Computed values

Rb2CdPb (space group No. 63) / DFT (r2SCAN) / second-order elastic constant C11: 25.6 GPa / second-order elastic constant C12: 5.7 GPa / second-order elastic constant C13: 4.9 GPa / second-order elastic constant C22: 23.3 GPa / second-order elastic constant C23: 12.0 GPa / second-order elastic constant C33: 19.3 GPa
NaFeCr2O8 (space group No. 12) / r²SCAN+U / NN Cr–O separation: 1.59 Å / NN Fe–O separation: 1.99 Å / NN Na–O separation: 2.41 Å
TlAgBiBr6 (space group No. 163) / r²SCAN+rVV10 / number of 6s electrons per thallium atom in filled states: 1.7 / occupied Tl 6s band centre relative to E_F: -4.34 eV / number of 6p electrons per thallium atom in filled states: 1.1 / number of 4d electrons per silver atom in filled states: 9.8 / occupied Ag 4d band centre relative to E_F: -2.81 eV / number of 6s electrons per bismuth atom in filled states: 2.0
LaTiO2N (space group P1) / r²SCAN + SOC / VB spin splitting: 0.00 meV / conduction band spin-splitting energy: 0.00 meV